Simulation summary

## Al2CoHf, thin film exposing the (001) face, about 13 Å thick (on the ordered crystal's own axes), with In for the outermost Al
HISS results
calculated VBM–CBM gap: 0.0 eV

## Au5Zn2Ga2 (space group C2/m), (100) surface, 13.8 Å film
HSE06 results
calculated VBM–CBM gap: 0.0 eV

## InPt2Y(010) surface (space group #11), 4.4 Å film
r2SCAN+SOC results
calculated VBM–CBM gap: 0.0 eV

## Fe2Co2Pd4AsP3 (space group Fmm2)
PBEsol results
calculated VBM–CBM gap: 0.0 eV

## InAuTe2(100) surface (space group #4), 13.7 Å film
HSE06 results
calculated VBM–CBM gap: 0.9 eV

## Al2BAs3, thin film exposing the (010) face, about 11 Å thick (on the ordered crystal's own axes), with P for the outermost As
HSE12s results
calculated VBM–CBM gap: 1.2 eV

## Zn4BeS3Te2(11-20) surface (space group #160), 5.9 Å film
HSE12s results
calculated VBM–CBM gap: 2.5 eV

## BiInAu (space group #186)
HSE12s results
calculated VBM–CBM gap: 0.0 eV

## Cd2Mg2KAs3(11-20) surface (space group #166), 6.6 Å film
HISS results
calculated VBM–CBM gap: 1.5 eV

## PtSiGe (space group #123)
r2SCAN+rVV10 results
calculated VBM–CBM gap: 0.0 eV

## SrNaAs(110) surface (space group #216), 10.1 Å film
HSE06 results
calculated VBM–CBM gap: 1.4 eV

## Mo2V(001) surface (space group #139), 18.4 Å film
HISS results
calculated VBM–CBM gap: 0.0 eV

## Rb2TeO2F4 (space group I4/m), (101) surface, 20.4 Å film
HISS+SOC results
calculated VBM–CBM gap: 6.4 eV

## K4H3F (space group I4/mmm), (100) surface, 13.7 Å film
r2SCAN results
calculated VBM–CBM gap: 3.6 eV

## HgS (space group #36)
HSE06 results
calculated VBM–CBM gap: 0.5 eV
lab value: HgS (P3121): band gap = 2.1 eV (red form)

## Mg3ZrPt2 (space group Pmc21)
HSE06 results
calculated VBM–CBM gap: 0.0 eV

## CsLi2BiBr6 (space group R-3)
HSE06 results
calculated VBM–CBM gap: 4.2 eV

## SnCu3 (space group #221)
HSE06 results
calculated VBM–CBM gap: 0.0 eV
lab value: SnCu3 (phase not stated): band gap = 0 eV (a metal, no gap)

## Tl3Rb6AsP2 (space group #5)
r2SCAN results
calculated VBM–CBM gap: 0.5 eV

## VTiS3(010) surface (space group #11), 9.7 Å film
WC results
calculated VBM–CBM gap: 0.0 eV

## Hf3BSe3(010) surface (space group #11), 7.1 Å film
HSE06 results
remark: doubtful
calculated VBM–CBM gap: 0.2 eV

## Pd2B (space group Pnnm), (010) surface, 5.1 Å film
optB88-vdW results
calculated VBM–CBM gap: 0.0 eV

## Pd2Te3(10-10) surface (space group #164), 14.2 Å film
r2SCAN results
calculated VBM–CBM gap: 0.0 eV

## In2AgNi(010) surface (space group #44), 4.3 Å film
HSE06 results
calculated VBM–CBM gap: 0.0 eV

## Cu3Si2(10-11) surface (space group #166), 4.6 Å film
PBEsol results
calculated VBM–CBM gap: 0.0 eV

## TaCoBaO5 (space group #15)
PBEsol+DMFT results
calculated VBM–CBM gap: 2.7 eV

## Au2MgF8 (space group #12)
rVV10 results
calculated VBM–CBM gap: 1.5 eV

## Zn2AgBa(11-20) surface (space group #160), 6.7 Å film
HSE06 results
calculated VBM–CBM gap: 0.0 eV

## GaNi2Mg(110) surface (space group #123), 4.1 Å film
PBEsol results
calculated VBM–CBM gap: 0.0 eV

## Nb4SiBi2 (space group I4/mcm), (101) surface, 11.1 Å film
HSE12s results
calculated VBM–CBM gap: 0.0 eV

## RbGaPH (space group P3m1)
HSE06 results
calculated VBM–CBM gap: 2.5 eV

## Zn2Ni6Ge(10-10) surface (space group #189), 5.9 Å film
PBEsol results
calculated VBM–CBM gap: 0.0 eV